Simulation summary

bare RuAl(110), surface Ru atom (bonded to H, 6 Al and 4 Ru; 0.1 Å above the adsorbate-free surface's top heavy atom) beside reacted MeSH (split into CH3S (on Ru) and H (on Ru)), coverage 1.00 per nm² by RPBE ΔSCF on r²SCAN+rVV10 geometries (remark: its lab check passed, but had no case like this; other products may be lower) => ruthenium 3d5/2 core-electron binding energy shift (ΔCEBE) from the same level in the substrate -0.06 eV